{"formula": "a-InGaZnO (In:Ga:Zn = 2:1:3)", "case": "Zn atom (bonded to 3 O; to 4 O without the defect; 2.43 Å from the defect) at interstitial H (charge -1; as a hydroxyl; nearest metals Zn at 2.1 Å, Zn at 2.3 Å, Zn at 2.4 Å, In at 2.5 Å and In at 2.7 Å)", "xc": "LAK on r2SCAN geometries", "remark": "such values missed their lab check; a learned potential made the glass; the structure isn't a minimum in HSE06; metals trap two of the electrons, and in HSE06 such forms are almost never as stable as charge +1; includes a lasting rearrangement of the glass", "⁶⁷Zn NQCC (C_Q) [MHz]": -13.9}
{"formula": "amorphous Ga-Zn oxide (Ga:Zn = 1:1)", "case": "Zn atom (bonded to 4 O at 1.88 to 2.11 Å), defect-free, quenched sample 5", "xc": "r2SCAN with semicore states", "remark": "such values missed their lab check; a learned potential made the glass", "⁶⁷Zn NQCC (C_Q) [MHz]": 22.4}
{"formula": "a-GaZnO (Ga:Zn = 1:2)", "case": "Zn atom (with a share of the trapped electrons; neighbours O at 1.98, 2.04 and 2.14 Å; nearest metal Ga at 2.43 Å; 1.54 Å from the defect) at an O vacancy holding one H (charge -1; as H on metal; the missing O was bonded to 1 Ga and 2 Zn; nearest metals Zn at 1.5 Å, Ga at 1.6 Å, Zn at 1.9 Å, Ga at 3.2 Å and Zn at 3.2 Å)", "xc": "LAK on r2SCAN geometries", "remark": "such values missed their lab check; a learned potential made the glass; metals trap two of the electrons, and in HSE06 such forms are almost never as stable as charge +1", "⁶⁷Zn NQCC (C_Q) [MHz]": 25.6, "quadrupolar asymmetry": 0.39}
{"formula": "amorphous In-Zn oxide (In:Zn = 1:5)", "case": "Zn atom (bonded to 3 O and 1 H; to 4 O without the defect; 1.88 Å from the defect) at an O vacancy holding one H (charge -1; as H on metal; the missing O was bonded to 4 Zn; nearest metals Zn at 1.9 Å, Zn at 1.9 Å, Zn at 2.0 Å, Zn at 2.5 Å and In at 3.0 Å)", "xc": "HSE06 on r2SCAN geometries", "remark": "such values missed their lab check; a learned potential made the glass; it may ionize in a larger cell; metals trap two of the electrons, and in HSE06 such forms are almost never as stable as charge +1", "⁶⁷Zn NQCC (C_Q) [MHz]": 29.1}
{"formula": "a-InGaZnO (In:Ga:Zn = 1:1:4)", "case": "Zn atom (neighbours O at 1.90 and 1.92 Å; H at 1.60 Å; nearest metal Zn at 2.98 Å; 1.6 Å from the defect) at an O vacancy with one H 3.0 Å away (charge -1; as H on metal; the missing O was bonded to 1 In and 2 Zn; the metals nearest to the vacant site are In at 1.5 Å, Zn at 1.7 Å, Zn at 2.6 Å, Ga at 3.1 Å and Zn at 3.1 Å)", "xc": "DFT (r2SCAN)", "remark": "such values missed their lab check; a learned potential made the glass; metals trap two of the electrons, and in HSE06 such forms are almost never as stable as charge +1", "⁶⁷Zn NQCC (C_Q) [MHz]": 50.2, "quadrupolar asymmetry": 0.21}
{"formula": "a-GaZnO (Ga:Zn = 5:1)", "case": "Zn atom (bonded to 5 O; 2.47 Å from the defect) at an O vacancy (charge 0; the missing O was bonded to 1 Ga and 2 Zn; nearest metals Ga at 1.5 Å, Zn at 1.6 Å, Zn at 2.5 Å, Ga at 3.2 Å and Ga at 3.5 Å)", "xc": "DFT (r2SCAN)", "remark": "such values missed their lab check; a learned potential made the glass", "⁶⁷Zn NQCC (C_Q) [MHz]": 28.3, "quadrupolar asymmetry": 0.79}
{"formula": "amorphous Ga-Zn oxide (Ga:Zn = 1:5)", "case": "Zn atom (bonded to 4 O; 3.39 Å from the defect) at interstitial H (charge -1; as H on metal; nearest metals Zn at 1.6 Å, Zn at 1.7 Å, Ga at 3.3 Å, Zn at 3.4 Å and Zn at 3.5 Å)", "xc": "HSE06 on r2SCAN geometries", "remark": "such values missed their lab check; a learned potential made the glass; usually not the lowest form at this charge; includes a lasting rearrangement of the glass", "⁶⁷Zn NQCC (C_Q) [MHz]": 18.3}
{"formula": "amorphous In-Zn oxide (In:Zn = 1:3)", "case": "Zn atom (bonded to 4 O at 1.85 to 2.19 Å), defect-free, quenched sample 6", "xc": "LAK on r2SCAN geometries", "remark": "such values missed their lab check; a learned potential made the glass; the sign means little, as η is near 1", "⁶⁷Zn NQCC (C_Q) [MHz]": 29.4}
{"formula": "a-InGaZnO (In:Ga:Zn = 1:2:1)", "case": "Zn atom (bonded to 4 O at 1.91 to 2.03 Å), undefected host, quenched structure no. 6", "xc": "r2SCAN with semicore states", "remark": "such values missed their lab check; a learned potential made the glass", "⁶⁷Zn NQCC (C_Q) [MHz]": 13.9}
{"formula": "a-InGaZnO (In:Ga:Zn = 1:3:6)", "case": "Zn atom (bonded to 4 O; 3.69 Å from the defect) at an O vacancy holding one H (charge +1; as H on metal; the missing O was bonded to 1 In, 1 Ga and 2 Zn; nearest metals Zn at 1.9 Å, Zn at 2.0 Å, Ga at 2.4 Å, In at 2.4 Å and Zn at 2.9 Å)", "xc": "DFT (r2SCAN)", "remark": "such values missed their lab check; a learned potential made the glass", "⁶⁷Zn NQCC (C_Q) [MHz]": 19.8, "quadrupolar asymmetry": 0.41}
{"formula": "a-InZnO (In:Zn = 1:2)", "case": "Zn atom (bonded to 4 O; 3.83 Å from the defect) at interstitial H (charge -1; as a hydroxyl; nearest metals Zn at 2.5 Å, Zn at 2.6 Å, Zn at 2.7 Å, Zn at 2.8 Å and Zn at 2.9 Å)", "xc": "LAK on r2SCAN geometries", "remark": "such values missed their lab check; a learned potential made the glass; it may ionize in a larger cell; metals trap two of the electrons, and in HSE06 such forms are almost never as stable as charge +1; includes a lasting rearrangement of the glass", "⁶⁷Zn NQCC (C_Q) [MHz]": 16.2}
{"formula": "a-InGaZnO (In:Ga:Zn = 1:4:1)", "case": "Zn atom (bonded to 4 O at 1.92 to 2.00 Å), undefected host, quenched structure no. 5", "xc": "LAK on r2SCAN geometries", "remark": "such values missed their lab check; a learned potential made the glass", "⁶⁷Zn NQCC (C_Q) [MHz]": 12.9}
{"formula": "a-InGaZnO (In:Ga:Zn = 1:1:2)", "case": "Zn atom (bonded to 4 O; 3.62 Å from the defect) at interstitial H (charge -1; as a hydroxyl; nearest metals Zn at 2.5 Å, Zn at 2.5 Å, Zn at 2.7 Å, Ga at 2.8 Å and In at 3.1 Å)", "xc": "LAK on r2SCAN geometries", "remark": "such values missed their lab check; a learned potential made the glass; it may ionize in a larger cell; metals trap two of the electrons, and in HSE06 such forms are almost never as stable as charge +1; includes a lasting rearrangement of the glass", "⁶⁷Zn NQCC (C_Q) [MHz]": 20.1}
{"formula": "a-InGaZnO (In:Ga:Zn = 2:1:2)", "case": "Zn atom (bonded to 4 O; 3.94 Å from the defect) at an O vacancy holding one H (charge -1; as H on metal; the missing O was bonded to 1 In, 1 Ga and 1 Zn; nearest metals Ga at 1.5 Å, Zn at 1.9 Å, In at 2.0 Å, Zn at 3.4 Å and Zn at 3.7 Å)", "xc": "LAK on r2SCAN geometries", "remark": "such values missed their lab check; a learned potential made the glass; it may ionize in a larger cell; metals trap two of the electrons, and in HSE06 such forms are almost never as stable as charge +1", "⁶⁷Zn NQCC (C_Q) [MHz]": -24.4}
{"formula": "a-InGaZnO (In:Ga:Zn = 5:1:6)", "case": "Zn atom (bonded to 4 O; 2.94 Å from the defect) at an O vacancy with one H 2.4 Å away (charge -1; as H on metal; the missing O was bonded to 1 In and 2 Zn; the metals nearest to the vacant site are Zn at 1.5 Å, Zn at 1.6 Å, In at 2.4 Å, Zn at 2.8 Å and Zn at 2.9 Å)", "xc": "DFT (r2SCAN)", "remark": "such values missed their lab check; a learned potential made the glass; it may ionize in a larger cell; metals trap two of the electrons, and in HSE06 such forms are almost never as stable as charge +1", "⁶⁷Zn NQCC (C_Q) [MHz]": 24.1, "quadrupolar asymmetry": 0.28}
{"formula": "a-InZnO (In:Zn = 1:1)", "case": "Zn atom (bonded to 4 O; 3.40 Å from the defect) at an O vacancy (charge +2; the missing O was bonded to 1 In and 2 Zn; nearest metals Zn at 2.0 Å, In at 2.1 Å, Zn at 2.4 Å, Zn at 3.4 Å and Zn at 3.4 Å)", "xc": "DFT (r2SCAN)", "remark": "such values missed their lab check; a learned potential made the glass; includes a lasting rearrangement of the glass", "⁶⁷Zn NQCC (C_Q) [MHz]": 23.2, "quadrupolar asymmetry": 0.26}
{"formula": "a-InGaZnO (In:Ga:Zn = 3:2:1)", "case": "Zn atom (bonded to 4 O; to 5 O without the defect; 3.97 Å from the defect) at interstitial H (charge -1; as H on metal; nearest metals Zn at 1.7 Å, In at 1.8 Å, In at 2.6 Å, In at 3.3 Å and Ga at 3.7 Å)", "xc": "DFT (r2SCAN)", "remark": "such values missed their lab check; a learned potential made the glass; usually not the lowest form at this charge", "⁶⁷Zn NQCC (C_Q) [MHz]": 47.0, "quadrupolar asymmetry": 0.55}
{"formula": "a-InGaZnO (In:Ga:Zn = 1:3:2)", "case": "Zn atom (bonded to 4 O; 3.10 Å from the defect) at interstitial H (charge -1; as H on metal; nearest metals Ga at 1.6 Å, Zn at 2.3 Å, Zn at 2.4 Å, Ga at 2.7 Å and Zn at 3.1 Å)", "xc": "DFT (r2SCAN)", "remark": "such values missed their lab check; a learned potential made the glass; usually not the lowest form at this charge", "⁶⁷Zn NQCC (C_Q) [MHz]": 20.4, "quadrupolar asymmetry": 0.85}
{"formula": "InGaZnO₄ in the amorphous state", "case": "Zn atom (neighbours O at 1.93, 1.96, 1.99 and 2.04 Å; nearest metal Ga at 2.97 Å; 2.04 Å from the defect) at an O vacancy (charge +2; the missing O was bonded to 1 In and 2 Zn; nearest metals Zn at 2.0 Å, In at 2.2 Å, Zn at 2.4 Å, Ga at 2.7 Å and Ga at 2.7 Å)", "xc": "LAK on r2SCAN geometries", "remark": "such values missed their lab check; a learned potential made the glass", "⁶⁷Zn NQCC (C_Q) [MHz]": 23.7, "quadrupolar asymmetry": 0.42}
{"formula": "a-InZnO (In:Zn = 2:1)", "case": "Zn atom (bonded to 4 O; 3.64 Å from the defect) at interstitial H (charge -1; as a hydroxyl; nearest metals Zn at 2.4 Å, In at 2.8 Å, In at 2.9 Å, In at 3.0 Å and In at 3.1 Å)", "xc": "HSE06 on r2SCAN geometries", "remark": "such values missed their lab check; a learned potential made the glass; metals trap two of the electrons, and in HSE06 such forms are almost never as stable as charge +1; the sign means little, as η is near 1", "⁶⁷Zn NQCC (C_Q) [MHz]": -22.9}
{"formula": "amorphous In-Ga-Zn oxide (In:Ga:Zn = 3:1:2)", "case": "Zn atom (bonded to 4 O; 2.46 Å from the defect) at interstitial H (charge -1; as a hydroxyl; nearest metals Ga at 2.3 Å, Zn at 2.5 Å, In at 2.6 Å, In at 2.8 Å and Zn at 2.8 Å)", "xc": "DFT (r2SCAN)", "remark": "such values missed their lab check; a learned potential made the glass; it may ionize in a larger cell; metals trap two of the electrons, and in HSE06 such forms are almost never as stable as charge +1", "⁶⁷Zn NQCC (C_Q) [MHz]": 14.5, "quadrupolar asymmetry": 0.85}
{"formula": "a-GaZnO (Ga:Zn = 2:1)", "case": "Zn atom (bonded to 4 O at 1.92 to 2.06 Å), undefected host, quenched structure no. 7", "xc": "r2SCAN with semicore states", "remark": "such values missed their lab check; a learned potential made the glass", "⁶⁷Zn NQCC (C_Q) [MHz]": 16.9}
{"formula": "a-InGaZnO (In:Ga:Zn = 5:1:3)", "case": "Zn atom (bonded to 4 O; 3.85 Å from the defect) at interstitial H (charge -1; as a hydroxyl; nearest metals In at 2.3 Å, Zn at 2.5 Å, In at 2.5 Å, In at 2.7 Å and Zn at 3.0 Å)", "xc": "DFT (r2SCAN)", "remark": "such values missed their lab check; a learned potential made the glass; metals trap two of the electrons, and in HSE06 such forms are almost never as stable as charge +1; includes a lasting rearrangement of the glass", "⁶⁷Zn NQCC (C_Q) [MHz]": 20.6, "quadrupolar asymmetry": 0.48}
{"formula": "a-InGaZnO (In:Ga:Zn = 3:1:1)", "case": "Zn atom (bonded to 4 O at 1.87 to 2.06 Å), undefected host, quenched structure no. 5", "xc": "LAK on r2SCAN geometries", "remark": "such values missed their lab check; a learned potential made the glass", "⁶⁷Zn NQCC (C_Q) [MHz]": 30.4}